compound; symmetry; case; method; remark; result
hexagonal Zr₃CrAl₃Si₂; P6̄2m, hexagonal; -; DFT-r2SCAN; -; "elastic constant C13 88.03 GPa; elastic constant C33 214.6 GPa; elastic constant C44 101.9 GPa; largest spin moment on one atom 2.474 μB; Poisson's ratio (Hill average) 0.248; longitudinal speed of sound in a polycrystal 6.814 km/s"
hexagonal PtAs; P6₃/mmc, hexagonal; -; AM05; -; "elastic constant C13 121.3 GPa; elastic constant C33 328.4 GPa; elastic constant C44 13.80 GPa; Poisson's ratio (Hill average) 0.420"
Cs5AgAs2; R-3m; -; DFT-PBEsol; -; "elastic constant C13 5.53 GPa; elastic constant C33 37.30 GPa; elastic constant C44 3.55 GPa; Poisson's ratio (Hill average) 0.329; longitudinal speed of sound in a polycrystal 2.228 km/s; transverse speed of sound in a polycrystal 1.125 km/s"
tetragonal AgAlSiO₄; I4̄, tetragonal; -; DFT (LDA); -; "elastic constant C13 82.45 GPa; elastic constant C33 121.9 GPa; elastic constant C44 30.57 GPa; Poisson's ratio (Hill average) 0.362; longitudinal speed of sound in a polycrystal 5.607 km/s; transverse speed of sound in a polycrystal 2.611 km/s"
rhombohedral SnSbAs₂; R3m, rhombohedral; -; DFT (LDA); -; "elastic constant C13 26.90 GPa; elastic constant C33 56.55 GPa; elastic constant C44 2.01 GPa; Poisson's ratio (Hill average) 0.403"
tetragonal Fe₄Cd₃Ge; P4/mmm, tetragonal; -; DFT-PBEsol; -; "elastic constant C13 111.5 GPa; elastic constant C33 139.0 GPa; elastic constant C44 81.96 GPa; largest spin moment on one atom 2.617 μB; Poisson's ratio (Hill average) 0.316; longitudinal speed of sound in a polycrystal 4.658 km/s"
CsRbSn2O3; R-3m; -; DFT (LDA); -; "elastic constant C13 8.13 GPa; elastic constant C33 57.34 GPa; elastic constant C44 17.41 GPa; Poisson's ratio (Hill average) 0.214; longitudinal speed of sound in a polycrystal 3.557 km/s; transverse speed of sound in a polycrystal 2.147 km/s"
tetragonal CdMnSi; P4/nmm, tetragonal; -; DFT-PBEsol; not the ground state; "elastic constant C13 72.10 GPa; elastic constant C33 214.6 GPa; elastic constant C44 31.31 GPa; largest spin moment on one atom 1.754 μB; Poisson's ratio (Hill average) 0.327; longitudinal speed of sound in a polycrystal 5.047 km/s"
tetragonal Cr₃Pt₄Cu; P4/mmm, tetragonal; -; DFT-PBEsol; not the ground state; "elastic constant C13 181.6 GPa; elastic constant C33 399.6 GPa; elastic constant C44 156.5 GPa; Poisson's ratio (Hill average) 0.268; longitudinal speed of sound in a polycrystal 5.407 km/s; transverse speed of sound in a polycrystal 3.046 km/s"
tetragonal Co₄Al₃Si; P4/mmm, tetragonal; -; DFT (LDA); -; "elastic constant C13 192.4 GPa; elastic constant C33 241.8 GPa; elastic constant C44 150.8 GPa; largest spin moment on one atom 0.293 μB; Poisson's ratio (Hill average) 0.315; longitudinal speed of sound in a polycrystal 7.113 km/s"
rhombohedral Pb₃CdTe₄; R3̄m, rhombohedral; -; r²SCAN+rVV10; -; "elastic constant C13 37.18 GPa; elastic constant C33 67.45 GPa; elastic constant C44 23.84 GPa; Poisson's ratio (Hill average) 0.321; longitudinal speed of sound in a polycrystal 3.034 km/s; transverse speed of sound in a polycrystal 1.557 km/s"
TaPd; P4/mmm; -; HSE12s; -; "elastic constant C13 151.6 GPa; elastic constant C33 365.4 GPa; elastic constant C44 118.6 GPa; Poisson's ratio (Hill average) 0.351; longitudinal speed of sound in a polycrystal 4.637 km/s; transverse speed of sound in a polycrystal 2.222 km/s"
InCoS2; R-3m; -; DFT (LDA); -; "elastic constant C13 43.40 GPa; elastic constant C33 126.7 GPa; elastic constant C44 16.60 GPa; Poisson's ratio (Hill average) 0.353; longitudinal speed of sound in a polycrystal 4.513 km/s; transverse speed of sound in a polycrystal 2.149 km/s"
trigonal NaLiNb₂Te₄; P3̄m1, trigonal; -; DFT-r2SCAN; -; "elastic constant C13 30.11 GPa; elastic constant C33 82.40 GPa; elastic constant C44 31.76 GPa; Poisson's ratio (Hill average) 0.235; longitudinal speed of sound in a polycrystal 3.956 km/s; transverse speed of sound in a polycrystal 2.329 km/s"
VFe2Ni5; I4/mmm; -; DFT-PBEsol; doubtful; "elastic constant C13 172.2 GPa; elastic constant C33 330.9 GPa; elastic constant C44 149.7 GPa; largest spin moment on one atom 2.413 μB; Poisson's ratio (Hill average) 0.291; longitudinal speed of sound in a polycrystal 6.413 km/s"
CoPt5; P4/mmm; -; DFT-PBEsol; -; "elastic constant C13 223.1 GPa; elastic constant C33 353.1 GPa; elastic constant C44 90.56 GPa; largest spin moment on one atom 1.923 μB; orbital moment of the most magnetic element 0.060 μB; Poisson's ratio (Hill average) 0.359"
tetragonal Fe₈Li₃ZnGe₄; I4/mmm, tetragonal; -; DFT-r2SCAN; doubtful: it relaxed to a cell whose proportions differ from the given one's by over 8%; "elastic constant C13 36.39 GPa; elastic constant C33 94.98 GPa; elastic constant C44 49.85 GPa; largest spin moment on one atom 2.823 μB; Poisson's ratio (Hill average) 0.323"
trigonal Ga₂Al₄AsP₅; P3m1, trigonal; -; GAM; -; "elastic constant C13 34.61 GPa; elastic constant C33 166.9 GPa; elastic constant C44 46.45 GPa; Poisson's ratio (Hill average) 0.228; Vickers hardness (empirical estimate) 7.907 GPa; longitudinal speed of sound in a polycrystal 6.899 km/s"
Cd3MgSe4; R3m; -; DFT-PBEsol; -; "elastic constant C13 35.69 GPa; elastic constant C33 79.28 GPa; elastic constant C44 13.22 GPa; Poisson's ratio (Hill average) 0.363; longitudinal speed of sound in a polycrystal 3.736 km/s; transverse speed of sound in a polycrystal 1.732 km/s"
GaSnO3; P-31m; on the lattice of AlSnO3; DFT-r2SCAN; -; "elastic constant C13 91.28 GPa; elastic constant C33 197.0 GPa; elastic constant C44 11.46 GPa; Poisson's ratio (Hill average) 0.393"
tetragonal MnNi₄Ge₆; I4̄2m, tetragonal; -; DFT-PBEsol; -; "elastic constant C13 83.84 GPa; elastic constant C33 205.9 GPa; elastic constant C44 42.44 GPa; largest spin moment on one atom 3.754 μB; Poisson's ratio (Hill average) 0.351; longitudinal speed of sound in a polycrystal 4.912 km/s"
tetragonal Ga₂BP₂As; I4̄m2, tetragonal; -; DFT-r2SCAN; -; "elastic constant C13 64.42 GPa; elastic constant C33 186.1 GPa; elastic constant C44 78.26 GPa; Poisson's ratio (Hill average) 0.225; Vickers hardness (empirical estimate) 10.18 GPa; longitudinal speed of sound in a polycrystal 6.538 km/s"
AsNi2GaO6; R3; -; DFT-r2SCAN; -; "elastic constant C13 125.6 GPa; elastic constant C33 324.6 GPa; elastic constant C44 84.27 GPa; largest spin moment on one atom 1.643 μB; Poisson's ratio (Hill average) 0.304; longitudinal speed of sound in a polycrystal 7.320 km/s"
tetragonal Co₄Pt₅Cd; P4/mmm, tetragonal; -; DFT (LDA); -; "elastic constant C13 192.4 GPa; elastic constant C33 342.8 GPa; elastic constant C44 111.2 GPa; largest spin moment on one atom 1.799 μB; orbital moment of the most magnetic element 0.081 μB; Poisson's ratio (Hill average) 0.315"
rhombohedral CeNF; R3̄m, rhombohedral; using the ThNF cell parameters; DFT-r2SCAN; -; "elastic constant C13 40.93 GPa; elastic constant C33 68.32 GPa; elastic constant C44 56.85 GPa; Poisson's ratio (Hill average) 0.222; longitudinal speed of sound in a polycrystal 4.452 km/s; transverse speed of sound in a polycrystal 2.661 km/s"
tetragonal Nb₂In; I4/mmm, tetragonal; -; DFT-r2SCAN; -; "elastic constant C13 95.26 GPa; elastic constant C33 197.0 GPa; elastic constant C44 91.46 GPa; Poisson's ratio (Hill average) 0.281; longitudinal speed of sound in a polycrystal 5.260 km/s; transverse speed of sound in a polycrystal 2.902 km/s"
tetragonal Ir₂CuAl; P4/mmm, tetragonal; -; DFT-PBEsol; -; "elastic constant C13 211.1 GPa; elastic constant C33 356.6 GPa; elastic constant C44 157.5 GPa; Poisson's ratio (Hill average) 0.317; longitudinal speed of sound in a polycrystal 5.151 km/s; transverse speed of sound in a polycrystal 2.666 km/s"
In4AlP3As2; I-4m2; -; DFT-r2SCAN; -; "elastic constant C13 52.16 GPa; elastic constant C33 97.50 GPa; elastic constant C44 46.56 GPa; Poisson's ratio (Hill average) 0.278; Vickers hardness (empirical estimate) 5.333 GPa; longitudinal speed of sound in a polycrystal 4.929 km/s"
tetragonal Hf₆VCrMn₈; I4/mmm, tetragonal; -; DFT-PBEsol; doubtful; "elastic constant C13 104.0 GPa; elastic constant C33 329.3 GPa; elastic constant C44 47.45 GPa; largest spin moment on one atom 0.965 μB; Poisson's ratio (Hill average) 0.324; longitudinal speed of sound in a polycrystal 4.708 km/s"
CoPt6Sn; P4/mmm; -; DFT-PBEsol; -; "elastic constant C13 202.1 GPa; elastic constant C33 313.8 GPa; elastic constant C44 83.90 GPa; largest spin moment on one atom 2.168 μB; orbital moment of the most magnetic element 0.049 μB; Poisson's ratio (Hill average) 0.359"
rhombohedral Pb₄CdS₂Se₃; R3̄m, rhombohedral; -; DFT-PBEsol; -; "elastic constant C13 46.74 GPa; elastic constant C33 83.14 GPa; elastic constant C44 34.55 GPa; Poisson's ratio (Hill average) 0.312; longitudinal speed of sound in a polycrystal 3.440 km/s; transverse speed of sound in a polycrystal 1.799 km/s"
hexagonal VPdS₂; P6̄m2, hexagonal; -; DFT-PBEsol; -; "elastic constant C13 74.87 GPa; elastic constant C33 504.7 GPa; elastic constant C44 33.96 GPa; Poisson's ratio (Hill average) 0.298; longitudinal speed of sound in a polycrystal 5.918 km/s; transverse speed of sound in a polycrystal 3.172 km/s"